## Cu (Fm-3m, cubic), pair of substitutional Cl and P atoms on the Cu sublattice, 108-site supercell
DFT (r2SCAN) results
remark: not checked against measurements; the two sharing one site, which wasn't tried, may be lower; only an order of magnitude, with no vibrational entropy
base-10 logarithm of the mass-action constant for pair formation at 100 °C (dilute solution, concentrations per host atom): 4.1
base-10 logarithm of the mass-action constant for pair formation at 400 °C (dilute solution, concentrations per host atom): 2.8

## a 2-atom Ti cluster on Si(111), with one CH3 on each top Si atom
r2SCAN+rVV10 results
remark: this method missed its lab check; reactions weren't searched for, so a lower one may exist
relative energy of the surface-bond-cleaving geometry versus the lowest-lying intact geometry: -1.89 eV